DFT results

| compound | symmetry | method | optical dielectric constant |
|---|---|---|---|
| LiSCN | C2/m | DFT-r2SCAN | 3.09 |